DFT results

formula	symmetry	theory	result
rocksalt AlN	-	HSE	magnetization M 0.00 μB per atom
monoclinic KNa2BP2	C2/m	r2SCAN+rVV10	ΔEf -0.47 eV/atom